First-principles data

GGA-PBEsol gives Pb₃Sn₂MgS₆ (C2/m, No. 12) a ⟨dNN⟩ (Mg site, 6-fold coordination) of 2.698 Å.
r²SCAN gives HgPbMg₂Te₄ (C2/m, No. 12) a ⟨dNN⟩ (Mg site, 6-fold coordination) of 2.990 Å.
GGA-PBEsol gives MgCrMoO₆ (Cm, No. 8) a ⟨dNN⟩ (Mg site, 6-fold coordination) of 2.216 Å.
GGA-PBEsol predicts that Mg₃Sn₂Se₂Te₃ (C2/m, No. 12) has a ⟨dNN⟩ (Mg site, 6-fold coordination) of 2.901 Å.
GGA-PBEsol predicts that Mg₂Sn₂HgTe₅ (Cm, No. 8) has a ⟨dNN⟩ (Mg site, 6-fold coordination) of 2.999 Å.
r²SCAN gives Mg₃SnGe₅P₆ (Cm, No. 8) a ⟨dNN⟩ (Mg site, 6-fold coordination) of 2.731 Å.
r²SCAN predicts that SnHg₂Mg₃Se₆ (C2, No. 5) has a ⟨dNN⟩ (Mg site, 6-fold coordination) of 2.783 Å.